BeMg$_{4}$S$_{4}$Te (R3m, #160) | GW (G0W0@r²SCAN) | theoretical min. direct gap: 2.665 eV